Relaxed structures from a DFT study of Cu substituting for Si at the coincidence interface of Pnma NiSi(010) with Ta-terminated WC-type TaN(0001)

They can include metastable forms and reference structures, such as a clean host or a free molecule. Learned potentials proposed many of the starting structures, and made any amorphous part.

A periodic cell (CuN57Ni72Si71Ta76), relaxed in r2SCAN with the first 58 atoms held:
277
Lattice="5.1101 5.5699 0 -15.3303 11.1397 0 -0.7997 1.3897 23.2833" pbc="T T T"
Ni -5.706 10.782 0.133
Si 3.203 4.311 0.188
Ni 1.537 6.147 0.25
Si -11.714 9.911 0.244
Ni -13.407 11.469 0.21
Si -9.02 13.521 0.212
Ni -1.057 0.913 0.331
Si 0.641 2.353 0.281
Si -1.726 4.547 0.31
Si -9.802 7.371 0.289
Si -7.123 8.72 0.261
Ni -8.191 11.133 0.304
Ni -10.764 12.067 0.304
Ni -5.947 6.6 0.428
Ni -0.877 6.773 0.406
Si -4.217 8.342 0.368
Si -1.801 9.191 0.352
Ni -3.2 11.145 0.428
Ni -3.438 6.082 0.469
Si 0.846 8.458 0.471
N -1.903 2.437 19.924
N 2.139 5.364 19.903
N 0.242 7.666 19.917
N -12.416 11.509 19.925
N -9.488 11.824 19.906
N -6.497 12.125 19.926
N -14.309 13.854 19.919
N -11.359 14.149 19.904
N -8.415 14.457 19.9
N -10.294 16.795 19.917
N -3.801 4.75 19.964
N -0.84 5.051 19.951
N -5.695 7.109 19.98
N -2.747 7.384 19.996
N -10.554 9.184 19.959
N -7.588 9.476 19.951
N -4.634 9.766 19.971
N -1.7 10.045 20.001
N -3.565 12.411 19.983
Ta 1.862 7.042 21.324
Ta -7.904 11.197 21.326
Ta -9.766 13.466 21.331
Ta -0.34 1.745 21.382
Ta 0.819 4.392 21.363
Ta -4.139 6.348 21.449
Ta -1.116 6.737 21.421
Ta -5.986 8.781 21.414
Ta -0.087 9.301 21.376
Ta -4.951 11.445 21.409
Ta -12.706 13.131 21.354
Ta -6.839 13.784 21.362
Ta -11.604 15.769 21.408
Ta -8.736 16.132 21.385
Ta -2.147 4.115 21.474
Ta -7.13 6.185 21.466
Ta -8.928 8.512 21.467
Ta -3.072 9.076 21.471
Ta -10.824 10.837 21.452
Ni -10.798 14.225 1.748
Si -7.111 12.457 1.801
Si -12.5 12.716 1.826
Si -9.953 16.376 1.753
Ni -0.775 3.151 1.948
Ni 1.781 3.721 1.895
Si 0.143 5.347 1.936
Si -9.84 10.754 1.92
Ni -8.213 14.83 1.858
Si 2.62 7.219 1.952
Ni -10.756 8.623 1.973
Ni -3.248 3.899 2.145
Si -4.974 5.386 2.107
Si -7.446 6.957 2.13
Ni -5.742 8.603 2.129
Si -2.351 7.151 2.162
Ni -0.65 8.702 2.225
Ni -8.211 9.207 2.197
Si -4.832 10.787 2.185
Ni -3.179 9.3 2.261
Ni -0.755 0.947 3.455
Si 0.93 2.449 3.549
Si 3.493 4.323 3.453
Ni -13.486 11.41 3.503
Ni -10.893 12.107 3.494
Si -9.203 13.605 3.499
Ni 1.801 5.875 3.621
Si -11.776 9.912 3.564
Ni -8.327 11.415 3.616
Si -1.592 4.412 3.707
Si -9.267 7.979 3.731
Ni -3.308 5.885 3.819
Ni -0.729 6.574 3.76
Si 0.961 8.086 3.789
Si -6.673 9.852 3.807
Ni -5.829 12.06 3.764
Ni -5.857 6.535 3.889
Si -4.199 8.059 3.868
Si -1.585 9.928 3.879
Ni -3.295 11.385 3.869
Ni -10.848 14.219 5.148
Si -9.993 16.403 5.142
Ni 1.937 3.744 5.211
Si -9.985 10.831 5.213
Si -12.522 12.703 5.15
Ni -8.298 14.892 5.202
Ni -0.604 3.083 5.252
Si 0.28 5.276 5.346
Si 2.84 7.135 5.25
Ni -10.875 8.636 5.309
Si -7.458 12.705 5.299
Ni -3.159 3.767 5.427
Ni -8.328 9.291 5.375
Si -4.874 5.26 5.52
Si -7.459 7.111 5.526
Si -2.306 7.145 5.466
Ni -0.616 8.653 5.506
Ni -3.206 9.297 5.54
Si -4.918 10.793 5.488
Ni -5.772 8.623 5.568
Ni -0.678 0.954 6.849
Ni -13.488 11.461 6.807
Si 0.961 2.519 6.936
Ni 1.929 5.869 6.942
Si -11.787 9.937 6.924
Ni -8.463 11.441 6.943
Ni -10.953 12.118 6.855
Si -9.278 13.658 6.871
Si -11.787 15.442 6.868
Si -1.47 4.374 6.991
Si -9.366 8.015 7.041
Ni -3.22 5.832 7.112
Ni -0.618 6.548 7.059
Si 1.069 8.057 7.12
Ni -5.932 12.101 7.08
Ni -5.845 6.509 7.21
Si -4.15 8.029 7.242
Si -6.829 9.899 7.163
Si -1.598 9.872 7.234
Ni -3.317 11.373 7.158
Ni -8.253 14.978 8.438
Si -12.524 12.65 8.521
Ni -10.849 14.179 8.486
Si -9.97 16.38 8.469
Ni 2.012 3.712 8.585
Si 3.025 7.059 8.619
Si -10.025 10.939 8.608
Si -7.624 12.775 8.608
Ni -0.483 3.258 8.669
Ni -2.998 3.753 8.708
Si -2.202 7.036 8.732
Ni -8.465 9.215 8.682
Si -4.807 5.219 8.82
Si 0.518 5.394 8.753
Si -7.529 7.113 8.833
Ni -5.841 8.635 8.809
Ni -0.49 8.587 8.815
Ni -10.999 8.681 8.77
Si -4.961 10.894 8.754
Ni -3.218 9.294 8.904
Ni -13.614 11.561 10.17
Ni 2.333 5.588 10.43
Ni -3.22 5.656 10.431
Ni -5.867 6.54 10.436
Ni -11.07 12.193 10.352
Si 0.897 2.608 10.466
Si -1.145 4.717 10.512
Si -9.783 7.704 10.499
Si -12.104 9.952 10.502
Ni -6.501 11.988 10.517
Si -11.948 14.517 10.493
Cu -9.457 14.732 10.541
Ni 0.143 6.666 10.594
Si -4.236 7.965 10.594
Si -7.326 9.723 10.605
Si -1.483 10.005 10.616
Ni -3.222 11.533 10.58
Si -8.794 12.304 10.649
Si -10.761 17.088 10.604
Ni -1.715 2.445 10.657
Si 1.175 8.75 10.668
Ni -9.726 9.991 10.687
Ni -2.025 7.855 10.778
Ni -5.061 9.989 10.757
Ta -12.743 13.181 12.645
Ta 0.723 4.404 12.657
Ta 1.797 6.988 12.706
Ta -13.81 10.546 12.693
Ta -6.753 13.799 12.659
Ta -11.649 15.83 12.736
Ta -0.346 1.766 12.787
Ta -2.309 4.083 12.762
Ta -7.034 6.116 12.787
Ta -4.105 6.429 12.775
Ta -1.193 6.634 12.778
Ta -8.834 8.508 12.769
Ta -5.97 8.75 12.766
Ta -3.074 9.16 12.754
Ta -0.126 9.331 12.774
Ta -10.822 10.886 12.763
Ta -7.851 11.154 12.773
Ta -4.916 11.484 12.767
Ta -9.808 13.462 12.759
N -1.949 2.41 14.193
N 1.014 2.732 14.179
N -3.859 4.762 14.234
N -0.885 5.035 14.206
N 2.079 5.357 14.168
N -8.646 6.832 14.234
N -5.693 7.109 14.244
N -2.771 7.417 14.215
N 0.184 7.669 14.197
N -10.523 9.179 14.176
N -7.547 9.473 14.232
N -4.649 9.775 14.218
N -1.698 10.051 14.243
N -12.436 11.508 14.165
N -9.457 11.815 14.211
N -6.492 12.127 14.195
N -11.381 14.152 14.167
N -8.379 14.449 14.155
N -10.278 16.79 14.189
Ta -0.335 1.74 15.62
Ta -2.227 4.075 15.636
Ta 0.737 4.376 15.596
Ta -1.154 6.714 15.641
Ta 1.809 7.011 15.609
Ta -8.93 8.494 15.642
Ta -0.077 9.352 15.648
Ta -10.819 10.835 15.62
Ta -7.852 11.136 15.632
Ta -4.898 11.428 15.647
Ta -12.71 13.175 15.591
Ta -9.741 13.475 15.608
Ta -6.778 13.776 15.599
Ta -11.634 15.811 15.606
Ta -8.668 16.109 15.597
Ta -7.058 6.143 15.669
Ta -4.105 6.427 15.659
Ta -5.977 8.784 15.656
Ta -3.031 9.07 15.656
N 2.091 5.352 17.044
N -12.431 11.516 17.045
N -14.311 13.862 17.046
N -11.358 14.153 17.04
N -8.392 14.454 17.042
N -10.277 16.788 17.049
N -1.941 2.425 17.061
N -3.83 4.763 17.093
N -0.869 5.056 17.073
N -5.706 7.115 17.108
N -2.756 7.406 17.102
N 0.204 7.696 17.075
N -10.546 9.178 17.064
N -7.585 9.469 17.085
N -4.628 9.759 17.098
N -1.678 10.044 17.108
N -9.471 11.812 17.057
N -6.507 12.117 17.066
N -3.551 12.404 17.099
Ta -0.328 1.745 18.496
Ta -2.209 4.083 18.532
Ta 0.751 4.378 18.497
Ta -1.138 6.716 18.53
Ta 1.829 7.016 18.489
Ta -8.936 8.496 18.539
Ta -5.979 8.779 18.543
Ta -0.062 9.354 18.532
Ta -10.824 10.833 18.515
Ta -7.862 11.132 18.501
Ta -4.902 11.425 18.534
Ta -12.705 13.176 18.485
Ta -9.749 13.475 18.48
Ta -6.785 13.776 18.502
Ta -11.627 15.815 18.492
Ta -8.669 16.11 18.494
Ta -7.057 6.139 18.561
Ta -4.097 6.424 18.555
Ta -3.021 9.065 18.56

A periodic cell (CuN57Ni72Si71Ta76), relaxed in r2SCAN with the first 58 atoms held:
277
Lattice="5.1101 5.5699 0 -15.3303 11.1397 0 -0.7997 1.3897 23.2833" pbc="T T T"
Ni -5.706 10.782 0.133
Si 3.203 4.311 0.188
Ni 1.537 6.147 0.25
Si -11.714 9.911 0.244
Ni -13.407 11.469 0.21
Si -9.02 13.521 0.212
Ni -1.057 0.913 0.331
Si 0.641 2.353 0.281
Si -1.726 4.547 0.31
Si -9.802 7.371 0.289
Si -7.123 8.72 0.261
Ni -8.191 11.133 0.304
Ni -10.764 12.067 0.304
Ni -5.947 6.6 0.428
Ni -0.877 6.773 0.406
Si -4.217 8.342 0.368
Si -1.801 9.191 0.352
Ni -3.2 11.145 0.428
Ni -3.438 6.082 0.469
Si 0.846 8.458 0.471
N -1.903 2.437 19.924
N 2.139 5.364 19.903
N 0.242 7.666 19.917
N -12.416 11.509 19.925
N -9.488 11.824 19.906
N -6.497 12.125 19.926
N -14.309 13.854 19.919
N -11.359 14.149 19.904
N -8.415 14.457 19.9
N -10.294 16.795 19.917
N -3.801 4.75 19.964
N -0.84 5.051 19.951
N -5.695 7.109 19.98
N -2.747 7.384 19.996
N -10.554 9.184 19.959
N -7.588 9.476 19.951
N -4.634 9.766 19.971
N -1.7 10.045 20.001
N -3.565 12.411 19.983
Ta 1.862 7.042 21.324
Ta -7.904 11.197 21.326
Ta -9.766 13.466 21.331
Ta -0.34 1.745 21.382
Ta 0.819 4.392 21.363
Ta -4.139 6.348 21.449
Ta -1.116 6.737 21.421
Ta -5.986 8.781 21.414
Ta -0.087 9.301 21.376
Ta -4.951 11.445 21.409
Ta -12.706 13.131 21.354
Ta -6.839 13.784 21.362
Ta -11.604 15.769 21.408
Ta -8.736 16.132 21.385
Ta -2.147 4.115 21.474
Ta -7.13 6.185 21.466
Ta -8.928 8.512 21.467
Ta -3.072 9.076 21.471
Ta -10.824 10.837 21.452
Ni -10.804 14.221 1.749
Si -7.156 12.468 1.828
Si -12.506 12.711 1.828
Si -9.959 16.371 1.751
Ni 1.778 3.713 1.897
Si 0.142 5.34 1.931
Si -9.846 10.753 1.924
Ni -8.219 14.822 1.864
Ni -0.779 3.146 1.952
Si 2.617 7.215 1.953
Ni -10.769 8.618 1.975
Ni -3.256 3.898 2.145
Si -4.983 5.386 2.106
Si -7.457 6.958 2.129
Ni -5.755 8.608 2.13
Si -2.365 7.16 2.156
Ni -0.66 8.705 2.224
Ni -8.225 9.204 2.202
Si -4.849 10.794 2.19
Ni -3.193 9.306 2.262
Ni -0.762 0.939 3.457
Si 3.48 4.314 3.456
Ni -13.495 11.396 3.502
Ni -10.909 12.096 3.497
Si -9.218 13.597 3.507
Si 0.93 2.438 3.553
Ni 1.79 5.864 3.617
Si -11.788 9.899 3.577
Ni -8.353 11.41 3.646
Si -1.605 4.415 3.7
Ni -0.744 6.573 3.744
Si -9.292 7.985 3.739
Ni -3.323 5.887 3.811
Si 0.944 8.081 3.779
Si -6.694 9.851 3.814
Ni -5.851 12.062 3.773
Ni -5.874 6.54 3.886
Si -4.215 8.062 3.867
Si -1.601 9.935 3.874
Ni -3.312 11.39 3.871
Ni -10.866 14.201 5.144
Si -9.999 16.391 5.14
Ni -0.622 3.077 5.237
Ni 1.924 3.724 5.228
Si 2.81 7.14 5.232
Si -10.028 10.833 5.246
Si -12.537 12.672 5.17
Ni -8.318 14.878 5.222
Si 0.258 5.266 5.327
Ni -10.902 8.634 5.338
Si -7.479 12.698 5.325
Ni -3.184 3.768 5.413
Ni -8.357 9.291 5.385
Si -4.893 5.265 5.514
Si -7.476 7.114 5.528
Si -2.324 7.145 5.458
Ni -0.637 8.652 5.495
Ni -3.223 9.3 5.535
Si -4.938 10.796 5.494
Ni -5.789 8.625 5.573
Ni -0.71 0.961 6.812
Si 0.939 2.491 6.931
Ni 1.902 5.861 6.909
Ni -13.512 11.434 6.859
Ni -11.001 12.108 6.915
Si -9.332 13.647 6.887
Si -11.777 15.44 6.857
Si -1.511 4.372 6.969
Si -11.833 9.904 6.976
Ni -8.496 11.427 6.953
Ni -3.243 5.838 7.107
Ni -0.647 6.533 7.05
Si -9.386 8.007 7.054
Si 1.031 8.045 7.094
Ni -5.956 12.093 7.1
Ni -5.856 6.51 7.211
Si -4.157 8.03 7.242
Si -6.852 9.891 7.172
Si -1.611 9.874 7.226
Ni -3.332 11.37 7.158
Si -10.035 16.433 8.447
Ni 2.012 3.747 8.478
Ni -8.351 14.933 8.541
Ni -0.552 3.216 8.582
Si 2.96 7.065 8.583
Si -10.056 10.902 8.625
Si -12.602 12.689 8.595
Si -7.669 12.735 8.631
Ni -10.85 14.207 8.594
Ni -3.055 3.743 8.675
Si 0.478 5.341 8.724
Si -2.196 7.012 8.742
Ni -8.481 9.2 8.695
Si -4.811 5.232 8.83
Si -7.539 7.104 8.836
Ni -11.041 8.638 8.792
Ni -5.849 8.63 8.809
Ni -0.514 8.591 8.807
Si -4.966 10.878 8.757
Ni -3.217 9.287 8.903
Ni -13.644 11.397 10.163
Ni -3.159 5.625 10.424
Ni 2.285 5.602 10.406
Ni -5.878 6.548 10.434
Ni -11.134 12.154 10.364
Cu 0.833 2.616 10.536
Si -1.065 4.609 10.514
Si -9.772 7.667 10.505
Si -12.055 9.909 10.532
Ni -6.504 11.977 10.514
Si -12.218 14.54 10.477
Si -9.588 14.742 10.498
Ni -1.83 2.456 10.628
Si 4.511 6.086 10.561
Ni 0.099 6.653 10.558
Si -4.238 7.957 10.592
Si -7.324 9.704 10.613
Si -1.46 9.999 10.626
Ni -3.217 11.504 10.578
Si -8.837 12.186 10.646
Si 1.111 8.774 10.662
Ni -9.725 9.945 10.708
Ni -2.037 7.855 10.782
Ni -5.064 9.979 10.761
Ta 0.749 4.404 12.665
Ta 1.793 6.997 12.699
Ta -13.785 10.519 12.679
Ta -12.73 13.177 12.659
Ta -9.738 13.476 12.734
Ta -6.7 13.799 12.67
Ta -11.636 15.832 12.703
Ta -0.342 1.778 12.767
Ta -2.295 4.079 12.757
Ta -7.023 6.115 12.788
Ta -4.089 6.425 12.769
Ta -1.178 6.631 12.771
Ta -8.815 8.507 12.775
Ta -5.96 8.748 12.771
Ta -3.066 9.157 12.755
Ta -0.123 9.333 12.787
Ta -10.8 10.91 12.77
Ta -7.828 11.162 12.779
Ta -4.899 11.48 12.772
N -1.949 2.416 14.19
N 1.032 2.731 14.171
N -3.849 4.761 14.234
N -0.871 5.032 14.204
N 2.099 5.357 14.156
N -8.633 6.831 14.238
N -5.683 7.106 14.244
N -2.762 7.414 14.212
N 0.192 7.668 14.197
N -10.502 9.186 14.184
N -7.533 9.473 14.237
N -4.638 9.774 14.222
N -1.692 10.05 14.248
N -12.421 11.505 14.167
N -9.434 11.817 14.214
N -6.473 12.126 14.206
N -11.357 14.156 14.15
N -8.352 14.457 14.164
N -10.268 16.797 14.169
Ta -0.324 1.741 15.61
Ta -2.218 4.075 15.634
Ta 0.748 4.376 15.593
Ta -1.145 6.712 15.639
Ta 1.819 7.01 15.605
Ta -8.918 8.495 15.646
Ta -10.807 10.838 15.621
Ta -7.84 11.138 15.636
Ta -12.696 13.177 15.585
Ta -9.73 13.479 15.605
Ta -6.764 13.778 15.604
Ta -11.62 15.813 15.592
Ta -8.657 16.112 15.595
Ta -7.049 6.142 15.671
Ta -4.096 6.425 15.657
Ta -5.967 8.783 15.659
Ta -3.023 9.068 15.657
Ta -0.068 9.351 15.651
Ta -4.888 11.427 15.651
N 2.1 5.351 17.04
N -12.423 11.518 17.045
N -14.304 13.862 17.042
N -11.35 14.156 17.035
N -8.385 14.457 17.042
N -10.271 16.79 17.043
N -1.934 2.424 17.058
N -3.823 4.762 17.094
N -0.862 5.055 17.072
N -5.7 7.113 17.11
N -2.75 7.404 17.102
N 0.21 7.694 17.075
N -10.538 9.18 17.068
N -7.577 9.47 17.088
N -4.621 9.758 17.101
N -1.673 10.043 17.11
N -9.463 11.815 17.058
N -6.499 12.117 17.07
N -3.544 12.404 17.102
Ta -0.324 1.745 18.493
Ta -2.205 4.083 18.531
Ta 0.756 4.378 18.495
Ta -1.135 6.715 18.529
Ta 1.833 7.015 18.487
Ta -8.932 8.497 18.541
Ta -5.975 8.779 18.544
Ta -0.058 9.353 18.532
Ta -10.82 10.835 18.515
Ta -7.858 11.133 18.502
Ta -4.898 11.425 18.535
Ta -12.701 13.177 18.482
Ta -9.745 13.477 18.478
Ta -6.782 13.777 18.503
Ta -11.623 15.815 18.488
Ta -8.665 16.112 18.492
Ta -7.053 6.138 18.562
Ta -4.093 6.423 18.554
Ta -3.018 9.064 18.561

A periodic cell (CuN57Ni72Si71Ta76), relaxed in r2SCAN with the first 58 atoms held:
277
Lattice="5.1101 5.5699 0 -15.3303 11.1397 0 -0.7997 1.3897 23.2833" pbc="T T T"
Ni -5.706 10.782 0.133
Si 3.203 4.311 0.188
Ni 1.537 6.147 0.25
Si -11.714 9.911 0.244
Ni -13.407 11.469 0.21
Si -9.02 13.521 0.212
Ni -1.057 0.913 0.331
Si 0.641 2.353 0.281
Si -1.726 4.547 0.31
Si -9.802 7.371 0.289
Si -7.123 8.72 0.261
Ni -8.191 11.133 0.304
Ni -10.764 12.067 0.304
Ni -5.947 6.6 0.428
Ni -0.877 6.773 0.406
Si -4.217 8.342 0.368
Si -1.801 9.191 0.352
Ni -3.2 11.145 0.428
Ni -3.438 6.082 0.469
Si 0.846 8.458 0.471
N -1.903 2.437 19.924
N 2.139 5.364 19.903
N 0.242 7.666 19.917
N -12.416 11.509 19.925
N -9.488 11.824 19.906
N -6.497 12.125 19.926
N -14.309 13.854 19.919
N -11.359 14.149 19.904
N -8.415 14.457 19.9
N -10.294 16.795 19.917
N -3.801 4.75 19.964
N -0.84 5.051 19.951
N -5.695 7.109 19.98
N -2.747 7.384 19.996
N -10.554 9.184 19.959
N -7.588 9.476 19.951
N -4.634 9.766 19.971
N -1.7 10.045 20.001
N -3.565 12.411 19.983
Ta 1.862 7.042 21.324
Ta -7.904 11.197 21.326
Ta -9.766 13.466 21.331
Ta -0.34 1.745 21.382
Ta 0.819 4.392 21.363
Ta -4.139 6.348 21.449
Ta -1.116 6.737 21.421
Ta -5.986 8.781 21.414
Ta -0.087 9.301 21.376
Ta -4.951 11.445 21.409
Ta -12.706 13.131 21.354
Ta -6.839 13.784 21.362
Ta -11.604 15.769 21.408
Ta -8.736 16.132 21.385
Ta -2.147 4.115 21.474
Ta -7.13 6.185 21.466
Ta -8.928 8.512 21.467
Ta -3.072 9.076 21.471
Ta -10.824 10.837 21.452
Ni -10.8 14.222 1.744
Si -7.129 12.457 1.813
Si -12.501 12.71 1.83
Si -9.955 16.374 1.756
Ni 1.781 3.714 1.898
Si 0.146 5.342 1.936
Si -9.842 10.751 1.923
Ni -8.216 14.824 1.861
Ni -0.774 3.146 1.95
Si 2.621 7.213 1.956
Ni -10.763 8.618 1.973
Ni -3.247 3.895 2.147
Si -4.973 5.382 2.107
Si -7.447 6.953 2.131
Ni -5.745 8.597 2.131
Si -2.35 7.146 2.165
Ni -0.65 8.697 2.225
Ni -8.217 9.2 2.2
Si -4.838 10.782 2.186
Ni -3.181 9.296 2.261
Ni -0.756 0.938 3.464
Si 3.489 4.31 3.457
Ni -13.489 11.4 3.508
Ni -10.899 12.098 3.498
Si -9.211 13.597 3.502
Si 0.932 2.443 3.555
Ni 1.802 5.867 3.625
Si -11.783 9.9 3.572
Ni -8.338 11.408 3.63
Si -1.59 4.407 3.71
Si -9.278 7.973 3.731
Ni -3.306 5.877 3.824
Ni -0.725 6.567 3.76
Si 0.961 8.084 3.791
Si -6.681 9.845 3.809
Ni -5.837 12.054 3.767
Ni -5.859 6.527 3.89
Si -4.199 8.05 3.868
Si -1.586 9.92 3.881
Ni -3.298 11.377 3.867
Si -9.994 16.384 5.141
Ni 1.94 3.73 5.229
Si -10.002 10.817 5.222
Si -12.525 12.687 5.163
Ni -10.852 14.204 5.155
Ni -8.306 14.877 5.213
Ni -0.607 3.075 5.252
Si 2.825 7.13 5.256
Ni -10.886 8.627 5.324
Si -7.466 12.696 5.309
Ni -3.157 3.758 5.436
Si 0.283 5.269 5.351
Ni -8.338 9.28 5.374
Si -4.873 5.249 5.519
Si -7.464 7.102 5.522
Si -2.301 7.137 5.468
Ni -0.613 8.643 5.509
Ni -3.209 9.289 5.538
Si -4.922 10.783 5.486
Ni -5.776 8.613 5.566
Ni -0.687 0.955 6.822
Ni -13.486 11.434 6.83
Si 0.946 2.506 6.939
Ni -8.476 11.42 6.936
Ni -10.963 12.101 6.874
Si -9.31 13.651 6.889
Si -11.774 15.428 6.89
Si -1.459 4.361 7.002
Ni 1.93 5.862 6.957
Si -9.367 7.998 7.042
Si -11.812 9.899 6.959
Ni -3.217 5.823 7.107
Ni -0.618 6.538 7.07
Si 1.081 8.039 7.132
Ni -5.939 12.084 7.083
Ni -5.848 6.5 7.201
Si -4.152 8.017 7.238
Si -6.837 9.883 7.161
Si -1.603 9.859 7.232
Ni -3.321 11.36 7.155
Si -12.511 12.658 8.537
Ni -8.317 14.925 8.53
Si -9.977 16.456 8.45
Ni 1.992 3.711 8.562
Si -10.036 10.891 8.607
Si -7.643 12.728 8.609
Ni -10.833 14.214 8.613
Ni -0.482 3.263 8.705
Ni -2.995 3.758 8.705
Si -2.208 7.019 8.74
Si 3.067 7.012 8.681
Ni -8.46 9.194 8.684
Si -4.815 5.206 8.805
Si 0.519 5.406 8.785
Si -7.526 7.093 8.832
Ni -11.006 8.623 8.767
Ni -5.844 8.625 8.808
Ni -0.496 8.576 8.813
Si -4.962 10.878 8.752
Ni -3.223 9.281 8.9
Ni -13.52 11.429 10.12
Si 0.896 2.387 10.416
Ni -3.279 5.651 10.444
Ni 2.259 5.67 10.447
Ni -5.873 6.523 10.434
Ni -11.08 12.137 10.352
Si -1.214 4.752 10.494
Si -9.756 7.668 10.501
Si -12.021 9.862 10.522
Ni -6.493 11.985 10.507
Si -12.148 14.656 10.501
Si -9.566 14.866 10.499
Ni 0.086 6.685 10.6
Si -4.255 7.96 10.595
Si -7.317 9.715 10.609
Si -1.478 9.984 10.612
Ni -3.212 11.495 10.568
Si -8.811 12.198 10.634
Cu -10.705 17.043 10.592
Ni -1.705 2.495 10.686
Si 1.182 8.726 10.66
Ni -9.692 9.947 10.701
Ni -2.055 7.846 10.784
Ni -5.063 9.983 10.759
Ta 0.722 4.399 12.645
Ta -12.741 13.186 12.627
Ta 1.788 6.993 12.704
Ta -13.821 10.551 12.681
Ta -9.752 13.488 12.715
Ta -6.704 13.799 12.666
Ta -11.666 15.843 12.74
Ta -0.366 1.774 12.783
Ta -2.314 4.09 12.768
Ta -7.034 6.116 12.785
Ta -4.113 6.435 12.783
Ta -1.203 6.635 12.788
Ta -8.824 8.514 12.777
Ta -5.97 8.756 12.773
Ta -3.076 9.162 12.755
Ta -0.122 9.331 12.769
Ta -10.808 10.916 12.757
Ta -7.835 11.168 12.78
Ta -4.905 11.486 12.77
N -11.371 14.159 14.15
N -8.367 14.465 14.149
N -1.957 2.414 14.194
N 1.015 2.728 14.169
N -3.863 4.764 14.238
N -0.884 5.034 14.208
N 2.071 5.356 14.158
N -8.64 6.836 14.237
N -5.694 7.111 14.248
N -2.772 7.419 14.22
N 0.176 7.673 14.202
N -10.51 9.192 14.18
N -7.542 9.479 14.238
N -4.646 9.777 14.222
N -1.698 10.052 14.243
N -12.428 11.519 14.154
N -9.443 11.824 14.205
N -6.48 12.129 14.207
N -10.278 16.797 14.184
Ta -0.334 1.741 15.615
Ta -2.229 4.076 15.637
Ta 0.737 4.375 15.592
Ta -1.155 6.715 15.644
Ta 1.807 7.012 15.608
Ta -8.925 8.499 15.646
Ta -0.078 9.353 15.649
Ta -10.813 10.844 15.615
Ta -7.847 11.143 15.635
Ta -4.895 11.432 15.65
Ta -12.704 13.18 15.582
Ta -9.737 13.483 15.597
Ta -6.772 13.783 15.6
Ta -11.632 15.813 15.6
Ta -8.665 16.116 15.59
Ta -7.057 6.145 15.67
Ta -4.106 6.429 15.662
Ta -5.975 8.787 15.66
Ta -3.03 9.072 15.658
N 2.091 5.352 17.041
N -12.428 11.52 17.041
N -14.309 13.863 17.042
N -11.355 14.155 17.034
N -8.39 14.459 17.038
N -10.276 16.79 17.046
N -1.942 2.425 17.061
N -3.83 4.763 17.095
N -0.868 5.056 17.074
N -5.706 7.116 17.111
N -2.756 7.406 17.104
N 0.203 7.697 17.076
N -10.544 9.184 17.064
N -7.583 9.473 17.087
N -4.627 9.761 17.101
N -1.678 10.045 17.11
N -9.469 11.818 17.054
N -6.504 12.121 17.068
N -3.549 12.407 17.102
Ta -0.327 1.745 18.494
Ta -2.208 4.083 18.532
Ta 0.752 4.378 18.495
Ta -1.138 6.716 18.531
Ta 1.829 7.016 18.489
Ta -8.935 8.498 18.54
Ta -5.978 8.781 18.544
Ta -0.062 9.354 18.532
Ta -10.823 10.836 18.513
Ta -7.861 11.135 18.501
Ta -4.901 11.427 18.535
Ta -12.703 13.178 18.481
Ta -9.748 13.478 18.476
Ta -6.784 13.778 18.502
Ta -11.626 15.815 18.489
Ta -8.668 16.112 18.49
Ta -7.056 6.14 18.562
Ta -4.096 6.424 18.556
Ta -3.021 9.066 18.561
